{"compound": "α-Al2O3", "space_group": "R-3c", "system": "Cl_O-Ge_Al pair, charge +1, spin 1/2, about C1 symmetry, nucleus: Ge with 5 O at 1.83 to 2.21 Å and 1 Cl at 2.38 Å, part of the defect and with the most spin", "method": "DD-PBE0 on HSE06 geometries", "remark": "this charge is never the stable one; the isotropic part lacks core polarization", "⁷³Ge Fermi contact hyperfine interaction [MHz]": -1556, "uniaxial part (A∥ − A_iso)/2 of the Ge-73 hyperfine tensor [MHz]": -2.22}
{"compound": "diamond-cubic Ge", "space_group": "Fd-3m", "system": "Si_Ge-H_i pair, at the measured lattice, charge 0, spin 1/2, about C3v symmetry, nucleus: Ge with 4 Ge at 2.43 to 2.45 Å, 3.71 Å from the atom with the most spin, mean of 3 alike", "method": "HSE06", "remark": "this charge is never the stable one; probably depends on the cell's size; the isotropic part lacks core polarization", "⁷³Ge Fermi contact hyperfine interaction [MHz]": -15.3, "uniaxial part (A∥ − A_iso)/2 of the Ge-73 hyperfine tensor [MHz]": 0.37}
{"compound": "rutile GeO2", "space_group": "P42/mnm", "system": "vanadium (V, which isn't a vacancy) on Ge's site, charge 0, spin 1/2, about D2h symmetry, nucleus: Ge with 6 O at 1.87 to 1.92 Å, 2.89 Å from the atom with the most spin, mean of 2 alike", "method": "HSE06", "remark": "the isotropic part lacks core polarization", "⁷³Ge Fermi contact hyperfine interaction [MHz]": -25.9, "uniaxial part (A∥ − A_iso)/2 of the Ge-73 hyperfine tensor [MHz]": -0.51}
{"compound": "zinc-blende SiGe", "system": "point defect Co_Si, an ordered alloy, charge -2, spin 3/2, about Td symmetry, nucleus: Ge with 1 Co at 2.36 Å and 3 Si at 2.39 Å, 2.36 Å from the atom with the most spin, mean of 4 alike", "method": "r2SCAN on HSE06 geometries", "remark": "the isotropic part lacks core polarization", "⁷³Ge Fermi contact hyperfine interaction [MHz]": -9.23, "uniaxial part (A∥ − A_iso)/2 of the Ge-73 hyperfine tensor [MHz]": -0.63}
{"compound": "β-Ga2O3", "system": "C_O-Ge_Ga pair, charge 0, spin 1/2, on the Ga site with 4 O at a mean 1.84 Å and the O site with 3 Ga at a mean 1.87 Å, about C1 symmetry, nucleus: Ge with 3 O at 1.79 to 1.81 Å and 1 C at 1.83 Å, part of the defect, 1.83 Å from the atom with the most spin", "method": "PBEsol on HSE06 geometries", "remark": "the isotropic part lacks core polarization", "⁷³Ge Fermi contact hyperfine interaction [MHz]": 27.1, "uniaxial part (A∥ − A_iso)/2 of the Ge-73 hyperfine tensor [MHz]": -1.41}